DFT results

Tb(SeO₃)Cl [Pnma, #62] by HSE => formation energy -2.12 eV/atom
Tl₅Pb [Cmmm, #65], (021) surface plane by r²SCAN => surface energy 0.36 J/m2
β-Al2TiO5 [Cmcm] by HSE => theoretical least direct gap 5.01 eV
ScV₃O₉ [C2/c, #15] by HSE => bulk modulus in HSE06 39 GPa, shear modulus in HSE06 26 GPa, Young's modulus in HSE06 65 GPa
LiCu₇P₈N₁₆ [I4̄, #82] by B3LYP => formation energy -0.23 eV/atom
CuAu-ordered InAlAs₂ [P4̄m2, #115], copper at the aluminum position (CuAl) by the study of a defect (r2SCAN+rVV10, along one configuration coordinate) => width of the defect's emission band at half its height, at 300 K 0.20 eV, defect's Huang-Rhys factor 4.9
Ca₃ZnV₁₂O₃₂ [C2/m, #12] by HSE => theoretical band gap 2.49 eV
NdFe₂SiC [Cmcm, #63] by r²SCAN (remark: 4f moments left out) => net magnetic moment 0.00 μB/atom